Simulation summary

formula  space group  system  theory  cubic forces at classical thermal displacements percent of harmonic  four phonon percent of heat carrying phonons scattering  tunnelling percent of conductivity
Zn3Al2SeS5  R3  at 600 kelvin  DFT (r2SCAN)  27  17  5
CuGa2AsTe2  I-4m2  at 300 K  r2SCAN+rVV10  19  14  0.00
Y2Be2GeO7  P-421m  at 300 K  DFT (r2SCAN)  15  5  10
CaAl2Si2O8  P-3c1  at 300 kelvin  DFT (r2SCAN)  13  6  4
AgCoIrF6  P-31c  at 300 kelvin  r2SCAN+U  20  14  18
6H-ZnS  -  at 600 kelvin  DFT (r2SCAN)  30  32  3
NiMnO2F2  P2/c  at 300 kelvin  r2SCAN+U  15  5  2
spinel ZnCr2O4  -  at 600 kelvin  r2SCAN+U  21  10  3
thiogallate-type CdAl2Se4  -  at 600 kelvin  r2SCAN+rVV10  25  16  5
ordered AgIn0.5Al0.5O2  P-3m1  at 600 kelvin  DFT (r2SCAN)  24  17  5
BiMgVO5  P21/c  at 600 kelvin  DFT (r2SCAN)  20  13  35
MgMnIn4Se8  R3m  at 600 kelvin  r2SCAN+rVV10  29  15  18
2H-PbI2  P-3m1  at 300 kelvin  r2SCAN+rVV10  28  18  6
zircon GdVO4  -  at 300 kelvin  DFT (r2SCAN)  13  7  4
MgInAlSe4  I-4  at 300 kelvin  r2SCAN+rVV10  19  9  1
AsP5  Cm  at 300 K  r2SCAN+rVV10  14  8  0.00